Calculated properties

* NaMn2As2 (space group P-3m1): DFT-r2SCAN theoretical density 4.40 g/cc, E_hull (compound itself excluded from the hull) 59 meV per atom, atomization energy per atom 3.18 eV/atom, electronic density of states at the Fermi level N(EF) 0.29 per eV per atom
* Ti2VRh3As3 (space group I-4m2): DFT-PBE net magnetic moment μ 0.11 μB/atom